atomic B adsorbed on Ir(211) precovered with 14.6 F per nm², 1.09 nm² cell
functional: RPBE//rev-vdW-DF2
remark: the same calculation in rev-vdW-DF2 missed its lab check on clean surfaces; the layer rearranges into a higher form than its reference, and a lower one may exist; an adsorbed state may be short-lived; the layer has a lower arrangement that the search missed
ΔE_form (ref. BH3(g) and H2(g)): 0.61 eV
adsorption energy difference from the bare surface (positive if weaker): 2.55 eV

F interstitial in amorphous In-Ga-Zn-O (In:Ga:Zn = 4:2:3), fluoride when the charge is -1, F bridging Zn, In and In at 2.00, 2.24 and 2.25 Å respectively, Fermi level at the CB minimum, chemical potential set by ½F2
functional: r²SCAN
remark: a learned potential made the glass; not checked against measurements; one site in one model
E^f (q = -1): -2.83 eV

O vacancy near the SiO2/4H-SiC(1-100) interface, 1.2 Å into the amorphous SiO2 from interface 2, at a site bonded to 2 Si, Fermi level at the VBM of 4H-SiC, against O2 molecules
functional: HISS
remark: one site in one model; the defect moves or rebonds away from this site; not checked against measurements
defect formation energy E_f for q = -1: 9.05 eV
defect formation energy E_f for q = -2: 11.91 eV

Ta(NH)I4 on N-terminated ε-TaN(10-11)
functional: optB88-vdW//rev-vdW-DF2
remark: the same calculation in rev-vdW-DF2 missed its lab check
formation energy ΔEf with respect to solid tantalum and gaseous HI, NH3 and H2: -9.42 eV